Simulation summary

| Formula | Symmetry | Theory | Magnitude of the Pu spin magnetic moment with spin-orbit coupling [μ_B] | Total spin magnetic moment with spin-orbit coupling [μB per formula unit] |
|---|---|---|---|---|
| Cd1 Cl6 Na1 Pu1 | P-31c, no. 163 | r2SCAN+rVV10 | 4.55 | 4.86 |